DFT results

formula, functional, remark, DC dielectric constant
Zr0.63Bi0.26Nb0.06Ta0.05O1.925 glass, r²SCAN, a learned potential made the glass, 27.385
S34Sb15Se51 glass, r²SCAN, -, 9.120
amorphous Ti51Bi39Si10 oxide, r²SCAN, a learned potential made the glass, 30.091
As16In8Te76 glass, r²SCAN, -, 30.675
amorphous Ta43Zr27Bi24Ga6 oxide, r²SCAN, a learned potential made the glass, 23.115
amorphous Sb17Se68S15, r²SCAN, -, 11.224
In7Sb27Se66 glass, r²SCAN, -, 21.663
Sb27Se73 glass, r²SCAN, -, 15.803
S60Sb22Se18 glass, r²SCAN, -, 10.390
Se0.9Sb0.1 glass, r²SCAN, -, 9.746
Te0.9Sb0.1 glass, r²SCAN, -, 34.395
amorphous Ta78Bi22 oxide, r²SCAN, a learned potential made the glass, 23.698
Si0.68H0.13N0.12B0.07 glass (ρ = 2.071 g/cm³), r²SCAN, a learned potential made the glass, 14.149
amorphous Sb23Se51S26, r²SCAN, -, 12.068
Ta0.67Bi0.21Al0.06W0.06O2.26 glass, r²SCAN, a learned potential made the glass, 20.383
Bi0.69La0.22Ti0.09O1.545 glass, r²SCAN, a learned potential made the glass, 24.851
Hf0.32Ta0.27Bi0.24Zr0.17O2.015 glass, r²SCAN, a learned potential made the glass, 21.055
Ge8Se60Te32 glass, r²SCAN, -, 14.113
amorphous Sb37S63, r²SCAN, -, 17.471
Ta0.83Bi0.17O2.33 glass, r²SCAN, a learned potential made the glass, 20.238
amorphous Si29Bi20Ti20Te31 oxide, r²SCAN, a learned potential made the glass, 15.798
Ga17Se83 glass, r²SCAN, -, 11.322
Ge28Te72 glass, r²SCAN, a learned potential made the glass, 26.047
Sb7Se72Te21 glass, r²SCAN, -, 15.225
As8Se64Te28 glass, r²SCAN, -, 14.435
Bi0.52Al0.32Zr0.16O1.58 glass, r²SCAN, a learned potential made the glass, 21.672
In9Se91 glass, r²SCAN, -, 10.481
Bi0.61La0.25Si0.14O1.57 glass, r²SCAN, a learned potential made the glass, 21.688
Bi0.57Ta0.21Hf0.13Zn0.09O1.73 glass, r²SCAN, a learned potential made the glass, 28.477
As21Sb16Se50Te13 glass, r²SCAN, -, 14.904
Ga23Se70Te7 glass, r²SCAN, -, 13.343
As13Se72Te15 glass, r²SCAN, -, 11.520